First-principles data

At the r2SCAN+rVV10 level, the band of the antisymmetric C-H stretch of CH2 bonded to C and N (2 modes per cell) at the reacting site after the step O-H* + SiMe3(NEt2) → O-SiMe2(NEt2)* + CH4 on amorphous SiO2 with 4.1 OH per nm² (1.5 nm² cell) (remark: such values missed their lab check in r2SCAN+rVV10; one small patch, and a learned potential made the glass; the product may have lower forms) shows a ν̃_harm of the band's lowest-wavenumber component of 3042 1/cm and a harmonic frequency ω of the band's highest-frequency mode of 3060 1/cm.